Formula & Symmetry & Theory & Shear modulus [GPa] & Elastic modulus [GPa] \\
\hline
B$_2$ClLaO$_4$ & P$\bar{1}$, triclinic & r2SCAN+rVV10 & 39 & 101 \\